Calculated properties

Pt3Sn4(001) surface [C2/m], 5.4 Å slab
functional: DFT-HSE06
work function: 4.60 eV